Calculated properties

According to RPBE//rev-vdW-DF2, the elementary step cyclo[CH2CH2CH2CH2CHCH]* ⟶ cyclo[CH2CH2CH2CHCHCH]* + H* on the Ru/Si-terminated (110) facet of RuSi in the CsCl structure has a transition-state energy referenced to the vapor-phase reactant of 1.35 eV. At the rev-vdW-DF2//r²SCAN+rVV10 level, the reaction O-H* + SiMe2Cl2 → O-SiMe2Cl* + HCl (SiMe2Cl2 = dichlorodimethylsilane) on SiOCH model surface of methylated a-SiO2 (2.8 Si-CH3/nm², 1.4 OH/nm²) (1.45 nm² of surface per supercell) (remark: not checked against measurements; one patch of a glass that a learned potential made; the slab may have a lower form) shows a reaction energy before product desorption, relative to the separated reactants of -0.68 eV, an energy of the separated products relative to the separated reactants of -0.40 eV and a by-product desorption energy of 0.28 eV. At the r²SCAN + Boltzmann transport with a constant mean free path level, Al13 Ba7 (P-3m1, #164) (at the r2SCAN equilibrium geometry) (remark: this method missed its lab check; so anisotropic that a polycrystal's value can lie far from the mean) shows a 295 K Hall concentration (unsigned, from the mean Hall coefficient) of 0.994 ×10²² cm⁻³ and a Hall mobility at 295 K divided by the mean free path in nm of 1.94 cm²/(V s). At the ωB97X-D3(BJ) level, gaseous Si(GeH3)Cl3 (name: trichloro(germyl)silane) shows a Si Hirshfeld charge of 0.26 e, a Hirshfeld charge on the germyl ligand of 0.05 e and a net charge on each Cl atom from Hirshfeld population analysis of -0.10 e. According to r²SCAN on PBEsol geometries, vacancies created by randomly removing Al atoms in Al1 Mo3 (Pm-3n, #223) (defect-to-lattice-site ratio 12.0:100, corresponding to 48% of the aluminum positions) has a N(EF) of 0.77 states/(eV atom). According to r²SCAN + SOC, Ga4 Ni1 Y1 (Cmcm, #63) (relaxed using the r2SCAN functional, a the shortest axis and b the longest) has a ballistic conductance per unit area across the (111) plane of 0.513 ×10¹⁵ S/m². At the r2SCAN level, a Zn atom (bonded to 6 O; to 5 O without the defect; 2.98 Å from the defect) at interstitial H (charge -1; as H on metal; nearest metals Ga at 1.6 Å, Ga at 2.2 Å, In at 2.2 Å, Ga at 2.8 Å and Zn at 3.0 Å) in amorphous InGaZnO4 (cooled at 270 K/ps) (remark: such values missed their lab check; a learned potential made the glass; usually not the lowest form at this charge) shows a ⁶⁷Zn quadrupole coupling constant (C_Q) of 24.0 MHz and a quadrupolar asymmetry parameter ηQ of 0.58. According to HISS, substitutional Cl on the O site in amorphous Ga-Zn-O (Ga:Zn = 1:5) (remark: a learned potential made the glass; not checked against measurements; some of its traps are shallow in r2SCAN, and may ionise in a larger cell) has a site-to-site standard deviation of the +1/-1 thermodynamic transition level of 0.47 eV. At the PBEsol level, antisite disorder in ZrSi2 (Cmcm) (long-range order parameter 0.89, where 1 is ordered and 0 random) shows a theoretical density of 4.92 g/cm3 and a (V − V_perfect)/V_perfect at equal number of lattice sites (uncertainty ≥ 0.5 pp) of 1.6 %. At the DD-RSH-CAM level, a carbon interstitial in tungstenite (WS2) (P63/mmc, #194) (remark: a lower state may be missing; this method missed its lab check) shows a highest stable charge q of 0.00 e and a lowest stable defect charge state of -2 e. According to HSE06 (relaxed in HSE06), interstitial F in amorphous In-Ga-Zn oxide (In:Ga:Zn = 1:2:1) (at a site where it rests at charge -1 as a fluoride ion, with F bonded to Ga at 1.91 Å, Fermi level at the conduction band minimum, against ½F2) (remark: a learned potential made the glass; not checked against measurements; one site in one model) has an energy required to form the defect in charge state -1 of -3.19 eV. According to optB86b-vdW on r²SCAN geometries, Al migration by the vacancy mechanism in Ta (Im-3m) (on Ta's site, paired with a vacancy of Ta) (remark: not checked against measurements) has a barrier to long-range 3D migration of 0.85 eV, a highest saddle-point energy for solute jumps, relative to the most stable solute–vacancy pair of 0.68 eV and a binding energy of the solute–vacancy pair (positive values mean binding) of 0.37 eV. According to rev-vdW-DF2, the band of the Mo-O stretch of O bonded to two Al and Mo (mixed with the skeletal bend at Al bonded to six O; one mode per cell) at the reacting site after the step O-H* + MoOCl4 → O-MoOCl3* + HCl on hydroxylated α-Al2O3(0001) with a bridging OH density of 15.3 nm⁻² (computational cell 1.4 nm² in area) (remark: the product may have lower forms) has an average length of the stretching bonds of 1.890 Å. According to ωB97X-D3(BJ), the reactant complex of the gas-phase protolysis In(CH3)3 + CH3OH → In(CH3O)(CH3)2 + CH4 (singlet) has an In-C bond length (bond that breaks during the reaction) of 2.16 Å, a Mayer bond order of the In–C bond broken in the reaction of 1.03, a H-O bond length (bond that breaks during the reaction) of 0.96 Å, a Mayer bond order of the H–O bond broken in the reaction of 0.96, a d(In–O) for the bond formed by the reaction of 2.42 Å and a MBO(In–O) for the bond formed during the reaction of 0.18. According to HSE06, a hydrogen interstitial in Ga1 N1 (most stable configuration of each charge state) (remark: not checked against measurements) has a ΔE_form at ε_vol = -1.5% (hydrostatic), q = -1, EF at VBM of 75 meV, a ΔE_form at ε_vol = +1.5% (hydrostatic), q = -1, EF at VBM of -74 meV, a strain-induced shift in formation energy under -2% in-plane biaxial strain on (001), q = -1, EF = E_VBM of 8 meV, a strain-induced shift in formation energy under +2% in-plane biaxial strain on (001), q = -1, EF = E_VBM of -171 meV, a formation energy change ΔE_form at the VBM for defect charge -1 (uniaxial stress ∥ [100], -1% strain) of -34 meV and a formation energy change ΔE_form at the VBM for defect charge -1 (uniaxial stress ∥ [100], +1% strain) of -41 meV. According to optB88-vdW//rev-vdW-DF2, the reaction CH3N(CH2)CH2CH(CH3)O* + O* → CH3N(CH)CH2CH(CH3)O* + OH* on Ni(111) (remark: not checked against measurements) has a ΔrE for separately adsorbed species of 0.21 eV. At the HSE06 on r²SCAN+rVV10 geometries level, Sc-doped wurtzite AlN with Sc on 16.7% of cation sites ((0001) film, biaxial strain ε = +1%, one quasi-random cation arrangement in an Al40Sc8N48 cell) (remark: this method missed its lab check) shows a theoretical electronic band gap (counting any defect levels) of 4.96 eV. According to r²SCAN+rVV10, EtCOOH adsorbed on W(110), with half a layer of O in threefold hollows (2×1) (not dissociated, surface concentration 0.88E14 cm-2) has a shortest O(adsorbate)-W(surface) bond length of 2.19 Å, a d_min(H···O) of O-H···O hydrogen bonds, adsorbate H to acceptor of 1.54 Å, a largest Δd(C-O) on adsorption of -0.066 Å, a largest Δd(O-H) on adsorption of 0.057 Å and a largest change in carbon-carbon bond length on adsorption of 0.021 Å. At the scalar-relativistic MP2 level, a neutral P atom interacting with a neutral Kr atom in vacuum (different orbitals for different spins, lowest state found) (remark: unlike r2SCAN's) shows a difference between the numbers of majority- and minority-spin electrons at 0.9 Å of 1. According to r²SCAN on PBEsol geometries, aluminum atoms randomly occupying hafnium lattice sites in Hf1 N1 (Fm-3m, #225) (defect-to-lattice-site ratio 12.0:100, corresponding to 24% of the hafnium positions) has a rough proportion of the projected density of states (PDOS) at the Fermi energy due to hafnium of 82 %, a rough proportion of the projected density of states (PDOS) at the Fermi energy due to nitrogen of 17 % and a rough proportion of the projected density of states (PDOS) at the Fermi energy due to aluminum of 1 %. At the r²SCAN+rVV10 level, the reaction HfCp(NMe2)3 → C11H22HfN3* + H* (by C-H scission; HfCp(NMe2)3 = (cyclopentadienyl)tris(dimethylamido)hafnium) at a full inhibitor layer of acetic acid (bound by AcOH → C2H3O2* + ½ H2; 7.6 per nm²), less one molecule per cell, on clean Ru(0001) surface (1.57 nm² of surface per supercell) (remark: not checked against measurements; a product has no bond to the surface, and might desorb) shows a reaction energy before product desorption, relative to the separated reactants of 0.26 eV. At the r2SCAN level, Ga-doped wurtzite Al0.75Sc0.25N with Ga on 16.7% of cation sites ((0001) film, 0% biaxial strain, one Al28Sc12Ga8N48 SQS, lowest-barrier unconstrained switching path found, 48 f.u.) (remark: not checked against measurements) shows a barrier height for polarization switching of 77.0 meV per formula unit. According to r²SCAN+rVV10, the reaction SbH3(g) → SbH2* + H* (dissociative adsorption; SbH2 goes to the Ge atom and H to the Si atom) at the two atoms of one dimer (bare Si and bare Ge) on 2×1-reconstructed Si(001), otherwise H-terminated (slab model with a 2.36 nm² lateral cell) (remark: not checked against measurements) has an adsorption energy of the reactant before it reacts (negative values mean binding) of -0.84 eV and an E_rxn (product vs. separated reactants) of -2.55 eV. According to HSE06, arsenic on the oxygen site in monoclinic ZrO2 (charge 0, spin 1/2, on the O site with 3 Zr at a mean 2.09 Å, about C1 symmetry, nucleus: Zr with 6 O at 2.03 to 2.27 Å and 1 As at 2.83 Å, 2.83 Å from the atom with the most spin) (remark: this charge is never the stable one; the isotropic part is numerically unsure by about 3 MHz; the isotropic part lacks core polarization) has an isotropic ⁹¹Zr HFCC of -14.9 MHz.